Calculated properties

a-InGaZnO4 at a low density of 5.53 g/cm³, Zn atom (neighbours O at 1.91, 1.97, 1.97 and 2.07 Å; nearest metal In at 2.93 Å; 2.52 Å from the defect) at interstitial H (charge +1; as a hydroxyl; nearest metals Zn at 2.5 Å, Ga at 2.7 Å, In at 2.8 Å, Zn at 2.9 Å and Zn at 3.0 Å) / r2SCAN (remark: such values missed their lab check; a learned potential made the glass) / QCC C_Q for Zn-67: 22.2 MHz / asymmetry parameter η of the electric field gradient tensor: 0.42